{"formula": "RuNiAl2", "case": "(110) surface slab, about 10 Å thick", "xc": "DFT-r2SCAN", "work function [eV]": 4.85}
{"formula": "Na3Sn", "case": "(100) surface slab, about 10 Å thick", "xc": "r2SCAN+D3(BJ)+SOC", "work function [eV]": 2.92}
{"formula": "rock-salt ScS", "sg": "Fm-3m", "case": "(110) surface, 3.6 Å film", "xc": "DFT-PBE", "work function [eV]": 3.10}
{"formula": "FeB-type TiSi(001) surface", "case": "7.4 Å film", "xc": "DFT-PBE", "work function [eV]": 4.06}